DFT results

Formula  Space group  System  Method  Result
Al8SiCN4S2  Amm2  -  BLYP  DOS within ~0.4 eV of EF 0.115 states/eV per atom
InBiSe2  R3m, rhombohedral  +1.5% uniaxial strain along [1-100], other dimensions held  DFT (LDA)  strain energy Es 1.160 meV atom⁻¹; σ_uniaxial (tensile > 0) 0.900 GPa